{"compound": "PbIBr", "system": "2D sheet", "method": "DFT (LDA)", "remark": "doubtful: the cell and its end members may not have kept one structure", "energy of mixing from PbI2 and PbBr2 as such sheets [meV/atom]": 2.725}